Simulation summary

According to r²SCAN, polar orthorhombic (Pca21) HfO2 with Y on 6.25% of the cation sites and compensating vacancies on 1.56% of the O sites, with the dopants filling adjacent cation planes in turn, normal to the polar phase's b axis (stress-free, Hf30Y2O63 cell, uniform polarization reversal with the polar and spacer layers swapping roles) (remark: not checked against measurements) has an E_reversed − E_initial (dopants fixed in place) of 8.0 meV per formula unit and a switched charge density along c divided by two (P_s) of 47.8 μC/cm2.

At the r²SCAN+rVV10 level, Ga-doped polar orthorhombic Hf0.5Zr0.5O2 (Pca2₁) with Ga on 6.25% of cation sites and charge-compensating vacancies on 1.56% of O sites ((111) film, +2% biaxial strain, Hf15Zr15Ga2O63 SQS cell, homogeneous polarization switching with polar and spacer layers interchanged) (remark: not checked against measurements) shows an E_reversed − E_initial (dopants fixed in place) of 25.5 meV per formula unit, a switched charge density along c divided by two (P_s) of 36.5 μC/cm2 and a P_s along the film normal of 20.7 μC/cm2.

According to r²SCAN, polar orthorhombic (Pca21) HfO2 with Ba on 3.12% of the cation sites and compensating vacancies on 1.56% of the O sites ((111) film at 0% biaxial strain, one quasi-random Hf31BaO63 cell, uniform polarization reversal with the polar and spacer layers swapping roles) (remark: not checked against measurements) has an E_reversed − E_initial (dopants fixed in place) of 28.3 meV per formula unit and a switched charge density along c divided by two (P_s) of 47.4 μC/cm2.

According to GGA-PBEsol, Al-doped polar orthorhombic Hf0.5Zr0.5O2 (Pca2₁) with Al on 6.25% of cation sites and charge-compensating vacancies on 1.56% of O sites ((111) film, 0% biaxial strain, Hf15Zr15Al2O63 SQS cell, homogeneous polarization switching with polar and spacer layers interchanged) (remark: not checked against measurements) has an E_reversed − E_initial (dopants fixed in place) of 22.4 meV per formula unit and a switched charge density along c divided by two (P_s) of 42.7 μC/cm2.

According to r²SCAN, Sc-doped polar orthorhombic Hf0.5Zr0.5O2 (Pca2₁) with Sc on 6.25% of cation sites and charge-compensating vacancies on 1.56% of O sites ((001) film, +3% biaxial strain, Hf15Zr15Sc2O63 SQS cell, homogeneous polarization switching via the tetragonal phase) (remark: not checked against measurements; the tetragonal structure is no minimum here, so the path may pass by others) has an E_reversed − E_initial (dopants fixed in place) of 7.5 meV per formula unit and a switched charge density along c divided by two (P_s) of 35.2 μC/cm2.

At the r²SCAN+rVV10 level, polar orthorhombic (Pca21) Hf0.5Zr0.5O2 with Ge on 6.25% of the cation sites ((111) film at -2% biaxial strain, one quasi-random Hf15Zr15Ge2O64 cell, uniform polarization reversal through the tetragonal structure) (remark: not checked against measurements; the tetragonal structure is distorted) shows an E_reversed − E_initial (dopants fixed in place) of -1.4 meV per formula unit, a switched charge density along c divided by two (P_s) of 48.2 μC/cm2 and a P_s along the film normal of 28.9 μC/cm2.

According to LDA, polar orthorhombic (Pca21) ZrO2 with Sn on 18.8% of the cation sites (at zero stress, one Zr26Sn6O64 SQS realization, spatially uniform switching, roles of polar and spacer layers exchanged) (remark: not checked against measurements) has an E_reversed − E_initial (dopants fixed in place) of -1.9 meV per formula unit and a switched charge density along c divided by two (P_s) of 50.0 μC/cm2.

At the r²SCAN+rVV10 level, polar Pca2₁ HfO2 with cation-site fractions of 12.5% Lu and 12.5% Ta (at zero stress, one Hf24Lu4Ta4O64 SQS realization, spatially uniform switching, roles of polar and spacer layers exchanged) (remark: not checked against measurements) shows an E_reversed − E_initial (dopants fixed in place) of -4.8 meV per formula unit and a switched charge density along c divided by two (P_s) of 53.7 μC/cm2.

According to GGA-PBEsol, polar Pca2₁ HfO2 with cation-site fractions of 12.5% Gd and 12.5% Ta (at zero stress, one Hf24Gd4Ta4O64 SQS realization, spatially uniform switching, roles of polar and spacer layers exchanged) (remark: not checked against measurements) has an E_reversed − E_initial (dopants fixed in place) of -8.3 meV per formula unit and a switched charge density along c divided by two (P_s) of 52.9 μC/cm2.

At the LDA level, polar orthorhombic (Pca21) HfO2 with Mg on 3.12% of the cation sites and compensating vacancies on 1.56% of the O sites ((111) film at +2% biaxial strain, one quasi-random Hf31MgO63 cell, uniform polarization reversal with the polar and spacer layers swapping roles) (remark: not checked against measurements) shows an E_reversed − E_initial (dopants fixed in place) of 14.0 meV per formula unit and a switched charge density along c divided by two (P_s) of 49.0 μC/cm2.

According to r²SCAN+rVV10, Mg-doped polar orthorhombic HfO2 (Pca2₁) with Mg on 6.25% of cation sites and charge-compensating vacancies on 3.12% of O sites (at zero stress, one Hf30Mg2O62 SQS realization, spatially uniform switching, roles of polar and spacer layers exchanged) (remark: not checked against measurements) has an E_reversed − E_initial (dopants fixed in place) of 36.3 meV per formula unit and a switched charge density along c divided by two (P_s) of 46.6 μC/cm2.

According to r²SCAN, polar orthorhombic (Pca21) ZrO2 with Ca on 3.12% of the cation sites and compensating vacancies on 1.56% of the O sites ((001) film at +1% biaxial strain, one quasi-random Zr31CaO63 cell, uniform polarization reversal with the polar and spacer layers swapping roles) (remark: not checked against measurements) has an E_reversed − E_initial (dopants fixed in place) of 13.8 meV per formula unit and a switched charge density along c divided by two (P_s) of 43.5 μC/cm2.

According to GGA-PBEsol, wurtzite-type AlN with magnesium substituted on 25% and titanium on 25% of the cation sites (zero pressure, single Al24Mg12Ti12N48 SQS realization, uniform (no nucleation or domain walls) switching through the layered hexagonal structure) (remark: not checked against measurements) has an E_reversed − E_initial (dopants fixed in place) of 8.6 meV per formula unit and a switched charge density along c divided by two (P_s) of 113.2 μC/cm2.

According to GGA-PBEsol, Sb-doped polar orthorhombic ZrO2 (Pca2₁) with Sb on 12.5% of cation sites and charge-compensating vacancies on 3.12% of O sites (σ = 0, Zr28Sb4O62 SQS (one configuration), homogeneous P reversal through P4_2/nmc) (remark: not checked against measurements) has an E_reversed − E_initial (dopants fixed in place) of 24.3 meV per formula unit and a switched charge density along c divided by two (P_s) of 37.6 μC/cm2.

According to r²SCAN+rVV10, polar orthorhombic (Pca21) Hf0.5Zr0.5O2 with Ca on 3.12% of the cation sites and compensating vacancies on 1.56% of the O sites ((001) film at +3% biaxial strain, one quasi-random Zr16Hf15CaO63 cell, uniform polarization reversal with the polar and spacer layers swapping roles) (remark: not checked against measurements) has an E_reversed − E_initial (dopants fixed in place) of 4.9 meV per formula unit and a switched charge density along c divided by two (P_s) of 37.4 μC/cm2.

According to LDA, polar Pca2₁ ZrO2 with cation-site fractions of 6.25% Y and 6.25% Ta ((001) film, +2% biaxial strain, Zr28Y2Ta2O64 SQS cell, homogeneous polarization switching via the tetragonal phase) (remark: not checked against measurements; the tetragonal structure is no minimum here, so the path may pass by others) has an E_reversed − E_initial (dopants fixed in place) of -3.6 meV per formula unit and a switched charge density along c divided by two (P_s) of 49.5 μC/cm2.